Calculated properties

CoSi2 (Fm-3m), free-standing 1.84 nm thick (111) film, 18 atomic layers, both faces Si-terminated and cut 0.77 Å above the next Co layer by r2SCAN (remark: not checked against measurements) -> energy ΔE above the bulk crystalline phase (T = 0 K) 0.145 eV/atom, energy relative to bulk, normalised to the nominal surface area (T = 0 K) 1.71 J m⁻²
cubic cobalt aluminide (Pm-3m), free-standing (110) slab, 3.99 nm thick,, 20-layer slab by r2SCAN on rescaled PBEsol geometries (remark: not checked against measurements) -> energy ΔE above the bulk crystalline phase (T = 0 K) 0.085 eV/atom, energy relative to bulk, normalised to the nominal surface area (T = 0 K) 2.43 J m⁻²
tetragonal copper dialuminide (I4/mcm), free-standing [001] NW (diameter 1.35 nm), modeled as a periodic Al32Cu16 cell of 48 atoms by PBEsol on rescaled r2SCAN geometries (remark: not checked against measurements; partly reconstructed from the ideal cut) -> energy ΔE above the bulk crystalline phase (T = 0 K) 0.386 eV/atom, energy relative to bulk, normalised to the nominal surface area (T = 0 K) 1.45 J m⁻²
cubic tantalum (Im-3m), free-standing [100] NW (diameter 1.52 nm), 33-atom repeat unit by PBEsol on rescaled r2SCAN geometries (remark: not checked against measurements) -> energy ΔE above the bulk crystalline phase (T = 0 K) 0.820 eV/atom, energy relative to bulk, normalised to the nominal surface area (T = 0 K) 2.80 J m⁻²
cubic platinum (Fm-3m), free-standing (100) slab, 1.76 nm thick,, 9-layer slab by RPBE on rescaled PBEsol geometries (remark: not checked against measurements) -> energy ΔE above the bulk crystalline phase (T = 0 K) 0.179 eV/atom, energy relative to bulk, normalised to the nominal surface area (T = 0 K) 1.62 J m⁻²
cubic Ir-Al compound IrAl (Pm-3m), free-standing [110] NW (diameter 1.84 nm), modeled as a periodic Al42Ir42 cell of 84 atoms by PBEsol on rescaled r2SCAN geometries (remark: not checked against measurements) -> energy ΔE above the bulk crystalline phase (T = 0 K) 0.501 eV/atom, energy relative to bulk, normalised to the nominal surface area (T = 0 K) 2.76 J m⁻²
TaN (P-6m2), free-standing 0.73 nm thick (11-20) film, 5 atomic layers by r2SCAN (remark: not checked against measurements; magnetic here, unlike the bulk, perhaps spuriously) -> energy ΔE above the bulk crystalline phase (T = 0 K) 0.615 eV/atom, energy relative to bulk, normalised to the nominal surface area (T = 0 K) 3.36 J m⁻²
hexagonal molybdenum phosphide (P-6m2), free-standing [0001] NW (diameter 0.48 nm), modeled as a periodic Mo2P2 cell of 4 atoms by r2SCAN (remark: not checked against measurements; partly reconstructed from the ideal cut) -> energy ΔE above the bulk crystalline phase (T = 0 K) 1.659 eV/atom, energy relative to bulk, normalised to the nominal surface area (T = 0 K) 2.21 J m⁻²
cubic molybdenum (Im-3m), free-standing (110) slab, 4.01 nm thick,, 18-layer slab by RPBE on rescaled r2SCAN geometries (remark: not checked against measurements) -> energy ΔE above the bulk crystalline phase (T = 0 K) 0.131 eV/atom, energy relative to bulk, normalised to the nominal surface area (T = 0 K) 2.65 J m⁻²
cubic copper (Fm-3m), free-standing (100) slab, 1.43 nm thick,, 8-layer slab by PBEsol on rescaled r2SCAN geometries (remark: not checked against measurements) -> energy ΔE above the bulk crystalline phase (T = 0 K) 0.176 eV/atom, energy relative to bulk, normalised to the nominal surface area (T = 0 K) 1.78 J m⁻²
MoSi2 (I4/mmm), free-standing 1.78 nm thick (101) film, 18 atomic layers, both faces Si-terminated and cut 0.99 Å above the next Mo layer by PBEsol on rescaled r2SCAN geometries (remark: not checked against measurements) -> energy ΔE above the bulk crystalline phase (T = 0 K) 0.235 eV/atom, energy relative to bulk, normalised to the nominal surface area (T = 0 K) 2.51 J m⁻²
tetragonal titanium aluminide (P4/mmm), free-standing (111) slab, 0.46 nm thick,, 2 atomic layers thick, indices refer to the four-atom unit cell by PBEsol on rescaled r2SCAN geometries (remark: not checked against measurements) -> energy ΔE above the bulk crystalline phase (T = 0 K) 0.819 eV/atom, energy relative to bulk, normalised to the nominal surface area (T = 0 K) 1.91 J m⁻²